First-principles data

Within r2SCAN meta-GGA, La₂MgHfO₆ in R-3 is found to have a nearest-neighbour Hf–O distance of 2.07 Å, a nearest-neighbour Mg–O distance of 2.08 Å and a nearest-neighbour La–O distance of 2.37 Å.

Within r2SCAN meta-GGA, Fe₅Zn in Cmmm is found to have an E_form of 0.01 eV atom⁻¹.

Within r2SCAN meta-GGA, kappa-Zr₉Mo₄P is found to have an absorptive part of the interband relative permittivity at 3 eV of 19 and an absorptive part of the interband relative permittivity at 5 eV of 11.

Y₂Ni₂Ir₂P₃ in I-4m2 was studied in r2SCAN meta-GGA, where its density of electronic states at εF equals 0.41 per eV per atom.

Sc₅CoPt₄ in P4/mmm was studied in r2SCAN meta-GGA, where its calculated band gap including spin-orbit coupling equals 0.00 eV.

Within r2SCAN meta-GGA, Sr₂Pt₄AgAs₃ in P-4m2 is found to have an electron occupation of the 4p subshell per arsenic atom of 3.8 and a band center ε_4p − EF of occupied As states of -4.32 eV.

CsAg₂Sc₃Se₆ in C2/m was studied in r2SCAN+rVV10, where its energy above hull (E_hull) equals 21 meV/atom, its E_coh equals 4.48 eV atom⁻¹ and its crystallographic density Dx equals 5.16 g/cm3.

NaTl₂In₃I₆ in C2/m was studied in r2SCAN+rVV10, where its E_form equals -0.71 eV atom⁻¹.

Within r2SCAN meta-GGA, TaNiRhPd in Pmmm is found to have an absorptive part of the interband relative permittivity at 3 eV of 32 and an absorptive part of the interband relative permittivity at 5 eV of 7.5.

Within r2SCAN meta-GGA, Mg4AgAu3 in R-3m is found to have a hyperbolic spectral bandwidth Δ(ħω) of 0.00 eV and a ⟨ε2^inter⟩ (800–2500 nm) of 30.

AgCoPtO₄ in Imma was studied in r2SCAN+U, where its calculated Eg (direct) equals 1.46 eV, its calculated band gap including spin-orbit coupling equals 1.36 eV and its calculated spin-orbit-corrected direct band-gap energy equals 1.50 eV.

CsNa₂InBr₆ in R3 was studied in r2SCAN+rVV10, where its electron occupation of the 5p subshell per cesium atom equals 6.0, its barycentre of the filled part of the Cs 5p band referenced to the valence band edge Ev equals -6.48 eV, its electron occupation of the 5s subshell per indium atom equals 0.9, its barycentre of the filled part of the In 5s band referenced to the valence band edge Ev equals -5.17 eV, its electron occupation of the 5p subshell per indium atom equals 1.5 and its electron occupation of the 4p subshell per bromine atom equals 5.5.

Within r2SCAN meta-GGA, Zr2IrSi2 in Immm is found to have a density of electronic states at εF of 0.54 per eV per atom.

Within r2SCAN+rVV10 shifted to the HSE06 gap, Ag2TeO3 in C2/m is found to have a n (E ∥ b, λ = 589 nm) of 2.13, a principal index of refraction at λ = 589 nm with vibration direction 14° from c of 2.14 and a refractive index at 589 nm for light polarized at 17° to a of 2.17.

La₂Pt₄As₃P in P-4m2 was studied in HSE06 hybrid DFT, where its calculated band gap Eg equals 0.00 eV.

Within r2SCAN meta-GGA, Ti₃PdN in I4/mcm is found to have a volume of 13.7 Å3/atom.